Experimentally, CoPt (P4/mmm) has a formation enthalpy of -26.8 kJ/mol (ordered). DFT (LDA) predicts that intermetallic CoPt (Pmma, orthorhombic) has an energy of formation of -0.04 eV/atom.